* Ir(CH2CHCH2)(CO)3* + O* → Ir(CO)3* + CH2CH(CH2)O* over Ir(211) at an O precoverage of 7.7 per nm², 1.82 nm² of surface per periodic cell: harmonic transition-state theory on RPBE//rev-vdW-DF2 (remark: an adsorbed state may be short-lived; it may split as it lands; an earlier saddle may be higher; may be too fast, as any rise to the separated fragments isn't counted) log10 k_fwd (s⁻¹ per site, unit coverages) at 200 °C 3.4, log10 k_fwd (s⁻¹ per site, unit coverages) at 300 °C 5.2, log10 k_fwd (s⁻¹ per site, unit coverages) at 400 °C 6.4
* N2O* dissociating to NO* + N* on Ru(0001) at 1.9 chd/nm², 1.59 nm² cell, chd: 1,3-cyclohexadiene: harmonic transition-state theory on r²SCAN+rVV10//rev-vdW-DF2 (remark: the same calculation in rev-vdW-DF2 missed its lab check on clean surfaces' barriers) log10 of the forward rate constant in s⁻¹ at 200 °C 9.8, log10 of the forward rate constant in s⁻¹ at 300 °C 10.3, log10 of the forward rate constant in s⁻¹ at 400 °C 10.7, common logarithm of the rate constant of the back reaction in s⁻¹ per site, at 300 °C and unit coverages -6.0, log10 γ (reaction probability per gas-phase collision with the surface, no blocking by the layer, 300 °C) 0.0
* elementary step MoF5* → MoF4* + F* on the Si termination of Mo3Si(110) at 7.4 nm⁻² Cl precoverage, 1.35 nm² of surface per periodic cell: harmonic transition-state theory on RPBE//rev-vdW-DF2 (remark: the layer rearranges into a higher form than its reference, and a lower one may exist; it may split as it lands; the saddle has no imaginary mode on a rigid slab; may be too fast, as any rise to the separated fragments isn't counted; the reactant is unbound in this method, so this means little) log10 of the forward rate constant in s⁻¹ at 200 °C 8.1, log10 of the forward rate constant in s⁻¹ at 300 °C 9.1, log10 of the forward rate constant in s⁻¹ at 400 °C 9.7
* reaction Ni(tmeda)Cl2* → Ni(CH3N(CH3)CH2CHN(CH3)CH3)Cl2* + H* on Al/Ni-terminated NiAl(110) precovered with 7.3 CH3 per nm², 1.64 nm² cell, tmeda: tetramethylethylenediamine: harmonic transition-state theory on rev-vdW-DF2 (remark: this method missed its lab check on clean surfaces' barriers; may be too fast, as any rise to the separated fragments isn't counted) log10 of the forward rate constant in s⁻¹ at 200 °C -15.2, log10 of the forward rate constant in s⁻¹ at 300 °C -10.2, log10 of the forward rate constant in s⁻¹ at 400 °C -6.7, log10 γ (reaction probability per gas-phase collision with the surface, no blocking by the layer, 300 °C) -17.8